First-principles data

Calculations on Si_In substitutional defect in the In core of a pure-edge Lomer dislocation in InP (F-43m) (Burgers vector 1/2⟨110⟩, line along ⟨110⟩, glide plane (001), core structure: 5/7 ring, one defect per 16.7 Å of line) with dielectric-dependent r2SCAN hybrid on r2SCAN geometries (remark: the same calculation in r2SCAN missed its lab check in Si; includes the potential of a charged line, which depends on the cell; the crystal between the cell's cores is strongly sheared) yield a dislocation binding energy of the defect with charge +1, positive if attractive of 1.49 eV.
Calculations on Sc_Al at a c-type screw threading dislocation in AlN (P63mc) (pure screw, b = [0001] along its own line, minimum-energy core found, single defect in a cell 10.0 Å long along the line) with r²SCAN (remark: this method missed its lab check in Si) yield a defect–dislocation binding energy at E_F = E_V + 1.18 eV, positive for attraction of 2.50 eV and a defect–dislocation binding energy at E_F = E_V + 3.33 eV, positive for attraction of 2.83 eV.
With HSE06 on r2SCAN geometries, we obtain for Si interstitial at an a-type TED in CSi (P63mc) (4H crystal, dislocation running along [0001], b = 1/3⟨11-20⟩, plane of glide (1-100), energetically preferred core of those found, line coverage of one defect per 10.1 Å) (remark: the same calculation in r2SCAN missed its lab check in Si; may not be converged with the cell's size; a better reconstructed core would probably bind less; may include the metastable core's own relaxation) a dislocation binding energy with the Fermi level at the middle of the band gap, positive if attractive, defect charge +2 in the bulk and 0 at the dislocation core of 10.55 eV, a dislocation binding energy of the defect with charge +2, positive if attractive of 9.15 eV and a dislocation binding energy of the defect with charge 0, positive if attractive of 11.75 eV.
Calculations on Ge_As substitutional defect in the As core of a pure-edge Lomer dislocation in AsGa (F-43m) (Burgers vector 1/2⟨110⟩, line along ⟨110⟩, glide plane (001), core structure: 5/7 ring, one defect per 16.0 Å of line) with r²SCAN (remark: this method missed its lab check in Si; the clean dislocation would itself be charged; includes the potential of a charged line, which depends on the cell; the crystal between the cell's cores is strongly sheared) yield a dislocation binding energy of the defect with charge -1, positive if attractive of 0.74 eV.
With dielectric-dependent r2SCAN hybrid on r2SCAN geometries, we obtain for Rh on Si's site at the Frank partial of vacancy type in Si (Fd-3m) (Burgers vector 1/3⟨111⟩, line along ⟨110⟩, fault plane (111), core structure: 5/7 ring, with every atom fourfold, one defect per 15.4 Å of line) (remark: the same calculation in r2SCAN missed its lab check) a dislocation binding energy with the Fermi level at the middle of the band gap, positive if attractive, defect charge +1 in the bulk and 0 at the dislocation core of 1.51 eV.
With r²SCAN, we obtain for As substituting for O at an undissociated basal screw dislocation in OZn (P63mc) (Burgers vector 1/3⟨11-20⟩, line along ⟨11-20⟩, core structure: shuffle set, in the middle of a six-membered ring, one defect per 12.9 Å of line) (remark: this method missed its lab check in Si; the core shifts or is rebuilt, so it depends on the defects' spacing) a defect–dislocation binding energy at E_F = E_V + 0.01 eV, positive for attraction of 2.90 eV and a defect–dislocation binding energy at E_F = E_V + 1.19 eV, positive for attraction of 1.14 eV.
With r²SCAN, we obtain for Si on Al's site at the Sb core of the 30° Shockley partial in AlSb (F-43m) (Burgers vector 1/6⟨112⟩, line along ⟨110⟩, glide plane (111), core structure: glide set, with its core atoms paired along the line, one defect per 17.5 Å of line) (remark: this method missed its lab check in Si; the core shifts or is rebuilt, so it depends on the defects' spacing) a dislocation binding energy of the defect with charge 0, positive if attractive of 0.56 eV.
With HSE06 on r2SCAN geometries, we obtain for interstitial F at the core of the 30° Shockley partial dislocation with Sb core atoms in GaSb (F-43m) (Burgers vector 1/6⟨112⟩, line along ⟨110⟩, glide plane (111), core structure: glide set, with its core atoms paired along the line, one defect per 17.3 Å of line) (remark: the same calculation in r2SCAN missed its lab check in Si; includes the potential of a charged line, which depends on the cell; an electronic state is unsure) a dislocation binding energy of the defect with charge -1, positive if attractive of 0.84 eV.
Calculations on Au_Ge at a Lomer edge dislocation in Ge (Fd-3m) (Burgers vector 1/2⟨110⟩, line along ⟨110⟩, glide plane (001), core structure: 5/7 ring, one defect per 16.1 Å of line) with HSE06 on r2SCAN geometries (remark: the same calculation in r2SCAN missed its lab check in Si; may be much too strong, as the cell's other dislocations add to the shear; an electronic state is unsure; the crystal between the cell's cores is strongly sheared) yield a dislocation binding energy of the defect with charge -1, positive if attractive of 1.06 eV.
Calculations on P_S at the Zn core of the 30° Shockley partial dislocation in SZn (F-43m) (Burgers vector 1/6⟨112⟩, line along ⟨110⟩, glide plane (111), core structure: glide set, unreconstructed, one defect per 15.2 Å of line) with r²SCAN (remark: this method missed its lab check in Si; includes the potential of a charged line, which depends on the cell) yield a dislocation binding energy of the defect with charge -1, positive if attractive of 0.84 eV.
With RPBE on PBEsol geometries, we obtain for Al solute substituting for Ag at the edge dislocation with Burgers vector 1/2⟨110⟩ in Ag (Fm-3m) (b = 1/2⟨110⟩, line direction ⟨112⟩, slip plane (111), defect spacing of 9.9 Å along the line) (remark: the same calculation in r2SCAN missed its lab check) a dislocation binding energy E_b (E_b > 0 means attraction) of 0.14 eV.
With r²SCAN, we obtain for O substituting for N at an undissociated basal screw dislocation in GaN (P63mc) (Burgers vector 1/3⟨11-20⟩, line along ⟨11-20⟩, core structure: shuffle set, in the middle of a six-membered ring, one defect per 12.7 Å of line) (remark: this method missed its lab check in Si) a defect–dislocation binding energy at E_F = E_V + 0.16 eV, positive for attraction of 0.63 eV and a defect–dislocation binding energy at E_F = E_V + 2.15 eV, positive for attraction of 0.63 eV.
Calculations on substitutional S on the Pt site at the 1/2⟨110⟩ 60° dislocation in Pt (Fm-3m) (b = 1/2⟨110⟩, line direction ⟨110⟩, slip plane (111), defect spacing of 8.3 Å along the line) with r2SCAN on PBEsol geometries (remark: this method missed its lab check in other metals) yield a dislocation binding energy E_b (E_b > 0 means attraction) of 1.42 eV.
With r2SCAN on PBEsol geometries, we obtain for Ar solute substituting for W at the edge dislocation with Burgers vector 1/2⟨111⟩ in W (Im-3m) (b = 1/2⟨111⟩, line direction ⟨112⟩, slip plane (110), defect spacing of 7.7 Å along the line) (remark: this method missed its lab check) a dislocation binding energy E_b (E_b > 0 means attraction) of 3.30 eV.
With HSE06 on r2SCAN geometries, we obtain for Mn_Al at the As core of the 90° Shockley partial dislocation in AlAs (F-43m) (Burgers vector 1/6⟨112⟩, line along ⟨110⟩, glide plane (111), core structure: glide set, with the double-period reconstruction, one defect per 16.1 Å of line) (remark: the same calculation in r2SCAN missed its lab check in Si; includes the potential of a charged line, which depends on the cell) a defect–dislocation binding energy at E_F = E_V + 0.77 eV, positive for attraction of 0.83 eV and a defect–dislocation binding energy at E_F = E_V + 1.45 eV, positive for attraction of 0.83 eV.